L10 MnAl; PBEsol+DMFT; maximum long-time d-shell magnetic moment in the paramagnetic phase 2.502 μ_B; largest instantaneous d-shell magnetic moment 2.924 μ_B